Computed values

We ran r2SCAN meta-GGA on vacancy-mediated bismuth diffusion in tetragonal Ti2N (titanium nitride) in P42/mnm, no. 136 (substituting for Ti, as a complex with a vacant Ti site) and found that its magnetic moment of Bi (in the lowest state) is 0 μB, its relaxation volume (in the lowest state) is 5.4 Å³, its shortest Bi-Ti distance (in the lowest state) is 2.61 Å and its shortest Bi-N distance (in the lowest state) is 2.95 Å.